Calculated properties

Calculations on SrSi$_6$N$_8$(110) surface (space group Imm2) with r²SCAN yield an ionisation energy of 4.55 eV.
Calculations on the (001) surface of Cu2SnSe2S (space group Cc) with r²SCAN yield a surface energy of 0.30 J/m².
With r²SCAN, we obtain for Bi$_3$SbTe$_6$ (space group P2$_1$/m) a rigidity modulus of 7 GPa and a Young modulus of 20 GPa.
With HSE, we obtain for AgCoF$_6$ (space group P$\bar{1}$) (temperature: 300) (remark: without scattering by spins) a BTE-calculated κ$_{latt}$ in the direction of easiest heat flow at 300 K (DFT-HSE06) of 4.12 W m⁻¹ K⁻¹, a Tr(κ$_L$)/3 of the isotope-pure crystal at 300 K from the phonon Boltzmann equation with HSE06 of 2.68 W m⁻¹ K⁻¹, a lattice thermal conductivity κ$_a$ at 300 K (Boltzmann transport, HSE06 hybrid functional) of 2.82 W m⁻¹ K⁻¹, a lattice thermal conductivity along the b axis at 300 K from the Boltzmann transport equation with HSE06 of 2.10 W m⁻¹ K⁻¹ and a HSE06 κ$_{ph}$(300 K) along the crystallographic c axis from the Peierls–Boltzmann equation of 4.10 W m⁻¹ K⁻¹.
Calculations on AlSiP (space group R3m) with r²SCAN yield a κ$_L$ along the highest-κ direction at 300 K (r2SCAN, BTE) of 89.92 W m⁻¹ K⁻¹.
Calculations on Hf$_6$C(0001) surface (space group P$\bar{3}$1m) with r²SCAN yield a surface energy of 2.06 J/m².
With HSE06 with independent particles, we obtain for barium monoferrite (BaFe$_2$S$_4$) (space group I4/m) an electronic contribution to the relative permittivity from HSE06 bands at the independent-particle level of 6.28 and a linear absorption coefficient at a wavelength of 193 nm from HSE06 hybrid-functional bands of 72.42 per μm.
Calculations on Cu$_2$HgGeTe$_2$Se$_2$ (space group C2) with r²SCAN yield an electron-phonon coupling strength calculated with r2SCAN at a hole concentration of 0.05 per atom of 0.18, a logarithmic average phonon frequency ω$_{log}$ at 0.05 holes per atom in r2SCAN of 8.6 meV, a r2SCAN superconducting transition temperature from anisotropic theory with 0.05 holes per atom of 0.0 K and a r2SCAN superconducting transition temperature at a doping of 0.05 holes per atom of 0.0 K.
With HSE06+D3, we obtain for BiSe2 (space group C2/m) a calculated band gap of 1.12 eV.
Calculations on BaU2O7 (space group I41/amd) with r²SCAN yield a bulk modulus K of 80 GPa.
Calculations on GdRhTe (space group F-43m) with Boltzmann equation in r²SCAN (remark: without scattering by spins) yield a lattice thermal conductivity anisotropy ratio κ$_{max}$/κ$_{min}$ at 300 K (BTE, r2SCAN) of 1.00, a κ$_{lat}$ along the lowest-conductivity axis (T = 300 K, BTE, r²SCAN) of 4.86 W m⁻¹ K⁻¹ and a κ$_l$,avg at T = 300 K (r²SCAN) of 4.86 W m⁻¹ K⁻¹.
Calculations on PrHfF$_7$ (space group P2$_1$) with r²SCAN0 (remark: 4f levels left out) yield a calculated band gap of 10.42 eV.